DFT results

Hf5Si3N (space group P63/mcm) by r2SCAN meta-GGA -> redness a* less yellowness b* 0.3
NaAgCd2F6 (space group #26) by r2SCAN+rVV10 -> net moment 0.00 μB per atom
NaDyS2 (space group #166), (10-14) face by r2SCAN+rVV10 -> surface energy 0.64 J/m²
calcium-ferrite-type CaGa2O4 by the Bethe-Salpeter equation (on r2SCAN's bands) -> binding energy of the lowest singlet exciton by the Bethe-Salpeter equation 0.271 eV, height of the lowest singlet exciton above the lowest triplet 36.7 meV, best-polarised oscillator strength of the first bright exciton 1.5 per nm³, total oscillator strength of the first bright exciton 0.49 per nm³, separation of the lowest singlet from the first that isn't dark 0.000 meV, height of the first bright exciton above the lowest singlet 0.000 meV